Calculations on hydrogen at an interstitial site (Hᵢ) in InGaS₃ (Cc) with the study of a defect in HSE06 (on r2SCAN's structures) yield a donor ionisation energy E_C − E_D calculated with HSE06 of 0.34 eV, a defect acceptor charge transition level (CTL) relative to E_V from the HSE06 hybrid functional of 2.74 eV and a depth of the deepest CTL from the closest band edge (HSE06 hybrid functional) of 0.34 eV.

With the study of a defect in HSE06 (on r2SCAN+rVV10's structures), we obtain for a substitutional tellurium impurity at the iodine site (Te_{I}) in BaLaI₅ (P2₁/m) a donor ionisation energy E_C − E_D calculated with HSE06 of 2.06 eV, a defect acceptor charge transition level (CTL) relative to E_V from the HSE06 hybrid functional of 1.09 eV and a depth of the deepest CTL from the closest band edge (HSE06 hybrid functional) of 1.09 eV.

With the study of a defect in HSE06 (on r2SCAN's structures), we obtain for a hydrogen interstitial (Hᵢ) in ZnHTe (P3m1) a donor ionisation energy E_C − E_D calculated with HSE06 of 0.69 eV, a defect acceptor charge transition level (CTL) relative to E_V from the HSE06 hybrid functional of 1.41 eV and a depth of the deepest CTL from the closest band edge (HSE06 hybrid functional) of 0.69 eV.